HSE gives a neutral missing Si atom (VSi) in calcium aluminum silicon nitride (P2₁) (36-atom cell) a calculated widest gap near the Fermi level of 2.105 eV, a calculated gap between filled and empty levels of 1.353 eV, a net spin moment of the cell of 4 μB and a largest spin moment on one atom of 0.657 μB. Measurements on undoped CaAlSiN3 (Cmc21) find an optical gap of 5.3 eV (powder, absorption edge, approximate, diffuse reflection).